Computed values

Compound	Symmetry	Case	Theory	Remark	Result
an isolated pair of neutral Ar and Pb atoms	-	lowest electronic state found, head-on collision, by centre-of-mass energy	scalar-relativistic CCSD(T)	not checked against measurements	turning-point distance for a collision energy of 300 eV 0.882 angstrom; turning-point distance for a collision energy of 1000 eV 0.635 angstrom; turning-point distance for a collision energy of 3000 eV 0.4427 angstrom
one Ca interstitial in hydrogenated amorphous silicon carbide, a-SiC:H, at 42% H	-	mean over the most stable site of each cell	PBEsol on r²SCAN geometries	not checked against measurements; the glass is a bond-switching model; a charge between them is left out, as it didn't stay on the guest	transition level ε(+2/0) measured from the VBM 0.97 eV
[Y(HO2)(OH)(H2O)5]⁺(aq)	-	distorted dodecahedral, singlet, ligand bound by 1 O and 1 OH, protonated at coordinated O; ligand, in any protonation state: peroxide	ωB97M-V/SMD//B3LYP-D4 with no outer waters	-	Y partial atomic charge (IAO) 1.37 e; q_IAO(HO2 ligand) -0.59 e; average intrinsic atomic orbital (IAO) charge per coordinated water molecule 0.16 e; IAO partial charge of the OH ligand -0.59 e; net atomic charge of the most positive H from IAO population analysis 0.432 e
α-Ge	-	As-N pair (As_Ge–N_Ge), at the measured lattice, charge 0, atom: N with 3 Ge at 1.94 to 1.95 Å, part of the defect	HSE06 ΔSCF on r²SCAN geometries	such values missed their lab check; one k-point can split like atoms by about 0.3 eV	N 1s core-level shift with respect to N_Ge in the -1 charge state 0.30 eV
amorphous ternary oxide containing gallium and zinc in a mole ratio of 2 to 1	-	Zn atom (bonded to 4 O; 3.80 Å from the defect) at an O vacancy (charge 0; the missing O was bonded to 1 Ga and 2 Zn; nearest metals Zn at 1.3 Å, Ga at 1.8 Å, Zn at 2.8 Å, Ga at 3.0 Å and Zn at 3.1 Å)	r2SCAN	such values missed their lab check; a learned potential made the glass; includes a lasting rearrangement of the glass	⁶⁷Zn C_Q 16.6 MHz; quadrupole asymmetry parameter η 0.61
Ag	Fm-3m	free-standing 4.98 nm thick (111) film, 21 atomic layers, 300 K, current along [1-21]	PBEsol on rescaled r²SCAN geometries	not checked against measurements	ballistic-limit G/W (chemical potential shift Δμ = -0.2 eV) 52.8 G₀/nm; ballistic-limit G/W (chemical potential shift Δμ = -0.1 eV) 53.3 G₀/nm; ballistic-limit G/W (chemical potential shift Δμ = +0.1 eV) 54.1 G₀/nm; ballistic-limit G/W (chemical potential shift Δμ = +0.2 eV) 54.4 G₀/nm
gas-phase dissociation c-C3H6 → C3H5 (SMILES [CH]1CC1) + H	-	parent molecule: cyclopropane	PBE0-D3(BJ)//ωB97X-D3(BJ)	not checked against measurements	dissociation energy at 0 K 4.44 eV
HfSiO4	I4_1/amd, tetragonal	Y incorporated on the Hf sublattice (Y_Hf), chemical potentials referenced to the elemental phases	r²SCAN with HSE06 band edges	not checked against measurements	ΔH_f (E_F = E_VBM + E_g/2) 0.27 eV; favored charge state for the Fermi level at the gap center -1 e
the aqueous half-reaction [Co(H3SiO4)(H2O)5]²⁺ + e⁻ ⇌ [Co(H3SiO4)(H2O)5]⁺	-	ligand, in any protonation state: silicate	PBE0-D3(BJ)/SMD//B3LYP-D4 with no outer waters and a literature proton hydration energy	the same calculation in ωB97M-V/SMD missed its lab check; the method's mean absolute error on like measurements is 0.38 V	standard reduction potential vs. SHE 2.23 V
β-Si3N4(0001) surface bearing 6.0 NH2 and 6.0 NH per nm², with adsorbed WCl6	-	0.67 intact molecules per nm²	HSE06-D3//r²SCAN+rVV10	not checked against measurements; the program warned about an electronic state; the gap nearly closes, so it's sensitive to the cell and method	binding energy to the surface (negative if bound) -0.62 eV
m-HfO2	-	interstitial Cu atom (Cu_i), charge state +3	r2SCAN	such values missed their lab check, which had only other elements; the frozen core may make Hf's shifts 10 to 20% too large	initial-state Hf 4f BE shift vs. the perfect crystal (avg. of 2 atoms, 2.6 Å from defect center) 0.74 eV; initial-state Hf 4f BE shift vs. the perfect crystal (avg. of 2 atoms, 3.0 Å from defect center) 0.84 eV; initial-state Hf 4f BE shift vs. the perfect crystal (avg. of 2 atoms, 3.3 Å from defect center) 0.66 eV
beta-Ga2O3	C2/m, monoclinic	N incorporated on the O sublattice (N_O), threefold-coordinated O site (two tetrahedral Ga neighbors), +1 charge state, N relaxed off-site	r2SCAN	-	on-site spring constant k_min of nitrogen in the most compliant direction 17.3 eV/Å²; N self-force constant in the principal direction of intermediate stiffness 21.4 eV/Å²; on-site IFC of N (stiffest axis) 21.5 eV/Å²
non-defect Zn-O bond near the interface of a-InGaZn4O7 covered by a-Al2O3	-	0.2 Å into the amorphous Al2O3 from interface 1, total charge 0, reaction: among the atoms of Zn-O + HF, a step that breaks Zn-O, O-H, O-Al, Al-O, Al-O, Al-O, Al-O and F-H and forms Ga-O, O-Al, O-Al, O-Al, Al-O, Al-F, Al-O, Al-O, Al-O, Al-F, Al-O and O-H	RPBE	one path at one site in one model; an end point may not be fully relaxed; the products have a lower arrangement; not checked against measurements	energy of the final state with respect to the neutral site plus free HF 0.72 eV
a 6-atom Cu cluster on monolayer MoSe2	-	unreacted with the surface	r²SCAN+rVV10	this method missed its lab check	energy of the heaped or upright form less the flat-lying form -0.23 eV
α-cristobalite SiO2(101) with 4.9 single silanols per nm²	-	F atom (in F5W; bonded to W; accepting an H bond from O; one of 5 alike) of the adsorbed product of the step O-H* + WF6 → O-WF5* + HF, coverage 0.61 per nm²	PBEsol ΔSCF on r²SCAN+rVV10 geometries	not checked against measurements; the product may have lower forms; less sure, as electrons probably drifted into a level that the hole pulls down	ΔE_B(F 1s) relative to W-bonded F in WF6 gas -1.27 eV
vacancy-compensated Mg-doped Pca2₁ HfO2, Mg on 3.12% of cation sites and vacancies on 1.56% of O sites	-	epitaxially strained to the (001) plane of the polar phase at 0% biaxial strain, in its own lowest-energy orientation, single Hf31MgO63 SQS	HSE06 on r²SCAN+rVV10 geometries	not checked against measurements	calculated energy gap (counting any defect levels) 5.37 eV
GaN (wurtzite), Si content 12.5% of cation sites, compensating cation vacancies 4.17% of cation sites	-	cell and ions relaxed to zero stress, single Ga40Si6N48 SQS cell	r²SCAN+rVV10	-	mean Born effective charge of gallium at right angles to the c axis 2.65 e; Z*_33(Ga), mean, with axis 3 along c 2.77 e; mean Born effective charge of silicon at right angles to the c axis 3.13 e; Z*_33(Si), mean, with axis 3 along c 3.24 e; mean Born effective charge of nitrogen at right angles to the c axis -2.60 e; Z*_33(N), mean, with axis 3 along c -2.71 e
amorphous InGaZnO4 (cooled at 3 K/ps)	-	O atom (bonded to 3 In and 1 Ga at 1.85 to 2.29 Å), defect-free, quenched sample 5	LAK on r²SCAN geometries	such values missed their lab check; a learned potential made the glass	¹⁷O quadrupole coupling constant (C_Q) 2.90 MHz
5-layer stack of WS2 in AbA CaC AbA BcB CbC stacking	-	anion positions in capital letters, lowest atomic plane first	HSE06 on r²SCAN+rVV10 geometries	not checked against measurements	K-valley conduction band edge E_c relative to the vacuum level on the upper side -3.902 eV; fraction of the CBM state localized on layer 1 from the bottom 0.00 %; fraction of the CBM state localized on layer 2 from the bottom 100 %; fraction of the CBM state localized on layer 3 from the bottom 0.00 %; fraction of the CBM state localized on layer 4 from the bottom 0.00 %; fraction of the CBM state localized on layer 5 from the bottom 0.00 %
CO adsorbed on Al-terminated θ-CuAl2(001)	-	simulation cell of 1.46 nm² in the surface plane	rev-vdW-DF2	not checked against measurements; the surface itself rearranges; at best metastable in rev-vdW-DF2; lies above a mixture of thinner and denser layers in rev-vdW-DF2	integral adsorption energy per adsorbate at 8.2 nm⁻² (negative if bound) -0.83 eV; integral adsorption energy per adsorbate at 13.7 nm⁻² (negative if bound) -0.57 eV
Ru(0001)-(2×2)-O (0.25 ML, hcp sites)	-	reaction RuCp2 → Ru(C5H5)* + C5H5* (RuCp2 = bis(cyclopentadienyl)ruthenium), 1.01 nm² slab cell, gas phase at 10 Pa	transition-state theory on rev-vdW-DF2//r²SCAN+rVV10	this method missed its lab check on sticking probabilities; the product can fall back, so it assumes a further step that takes 1 s; the saddle covers only part of the step; with estimated vibrations	log10 of net reaction events per site per second at 150 °C, disregarding competing reactions 0.5; log10 of net reaction events per site per second at 250 °C, disregarding competing reactions -1.0; log10 of net reaction events per site per second at 350 °C, disregarding competing reactions -2.9; log10 of net reaction events per site per second at 450 °C, disregarding competing reactions -4.3
the reaction COOH* → CO* + OH* on Si-terminated hexagonal MoSi2(10-11)	-	-	harmonic transition-state theory on rev-vdW-DF2	this method missed its lab check on barriers	300 °C reverse rate constant per site at unit coverages, log10(k/s⁻¹) -4.4
second transition state for Ge–Si bond breaking in SiGe etching by liquid water (cluster model Ge(OH)2F-SiH3)	-	3 further explicit waters, in pure water, associative path; at this point: Ge-Si breaks	ωB97M-V/SMD//B3LYP-D4	-	Ge-Si Wiberg bond order (bond to the leaving group) 0.09; net atomic charge of the germanium centre from intrinsic atomic orbitals 1.82 e; IAO charge on the leaving Si -0.24 e
bare RuAl(110)	-	surface Al atom (bonded to 6 Ru and Al, and to N of the adsorbate; level with the adsorbate-free surface's top heavy atom) beside reacted NF3 (split into N (on Al and Ru) and 3 × F (on Al and Ru)), coverage 1.00 per nm²	r²SCAN ΔSCF on r²SCAN+rVV10 geometries	its lab check passed, but had no case like this; other products may be lower	Al 2p3/2 core-level shift with respect to the substrate line 0.60 eV; Al 2p3/2 XPS shift due to initial-state effects, measured from the substrate's own peak 0.73 eV; final-state (screening) contribution to the Al 2p3/2 binding energy shift from the substrate line -0.13 eV
H/Si(110) (H-capped everywhere but the reacting site)	-	band of the twist of SiH2 bonded to Cl and Si (one mode per cell) at the reacting site before the step SiH2Cl* → SiH* + HCl(g) (at two bonded surface atoms (Si-SiH2Cl and Si-H)), lateral cell size 1.3 nm²	PBEsol	not checked against measurements; rough, from few k-points	per-cell infrared absorption intensity summed over x and y in the surface plane 21 km/mol
H loss from HCN* to give CN* and H* on Si-terminated C49-TiSi2(021) (a axis shortest, b axis longest)	-	-	harmonic transition-state theory on optB88-vdW//rev-vdW-DF2	the same calculation in rev-vdW-DF2 missed its lab check on barriers	base-10 logarithm of the forward reaction rate constant in s⁻¹ at 200 °C 3.0; base-10 logarithm of the forward reaction rate constant in s⁻¹ at 300 °C 4.8; base-10 logarithm of the forward reaction rate constant in s⁻¹ at 400 °C 6.1; 300 °C reverse rate constant per site at unit coverages, log10(k/s⁻¹) 7.7; log10 of the reactive sticking coefficient at 300 °C 0.0
[Ru(C6H15NO3)(H2O)3]3+ cation in aqueous media	-	octahedral, doublet, ligand bound by 2 alcohol OH and 1 amine N, protonated at alcohol O and coordinated alcohol O ×2; ligand, in any protonation state: triethanolamine	B3LYP-D4/C-PCM with no outer waters	-	highest harmonic vibrational frequency 3790 cm⁻¹
MoO2Cl2* + Al* → MoO2Cl* + AlCl* step on the (111) surface of Mo	-	-	rev-vdW-DF2	-	transition-state Mo–Cl bond length for the bond being broken 2.78 angstrom; Cl–Al distance in the transition state, forming bond 2.61 angstrom; rigid-slab imaginary frequency at the first-order saddle point, given as a positive number 78 cm⁻¹; net atomic Bader charges summed over the adsorbate in the transition state -1.59 e; ΔZPE‡ (forward) 0.00 eV
W occupying Si sites at the coincidence-lattice interface of tetragonal WSi2(110) against Ta-terminated TaN(0001) (WC structure)	-	single antisite per 0.71 nm², domain-matched 4:9 in surface cells, rotated 0.2°, residual strain of 3.1% and 2.3% in the TaN	r2SCAN	not checked against measurements; an idealized interface, with no sites tried inside the TaN; the host has moments that may be an artifact; the conductor would break within itself first	free-surface segregation energy from a substitutional site in bulk WSi2 (negative if bound) (antisite atom on the TaN fracture surface) -1.03 eV
Cl-doped amorphous In-Zn-O (one Cl_O, In:Zn = 5:1)	-	threefold O site in the pristine host, with Zn at 1.93 Å and In at 2.10 and 2.14 Å	r2SCAN	a learned potential made the glass; not checked against measurements; one site in one model; in a larger cell the conduction band may take its electrons; includes a lasting rearrangement of the glass	transition level ε(+1/−1) measured down from the CBM -1.65 eV
Hf-substituted GaN in the rocksalt structure (cation-site occupancy: 6.25% Hf, 2.08% compensating vacancies)	-	cell and ions relaxed to zero stress, single Ga44Hf3N48 SQS cell	HSE06 on r²SCAN+rVV10 geometries	this method missed its lab check	calculated energy gap (counting any defect levels) 1.95 eV
thermal ALD of rhodium films on the Rh(111) substrate by sequential exposures to [Rh(acac)3] and O2	-	doses: 10 Pa for 2 s then 100 Pa for 10 s, with 5 s purges, acac: acetylacetonate	a mean-field microkinetic model on optB88-vdW//rev-vdW-DF2 (worse than guessing on published processes)	this model missed its lab check; the model has no sink for the precursor's carbon, so any that stays limits growth	onset temperature of the ALD window in a scan from 50 to 400 °C 175 °C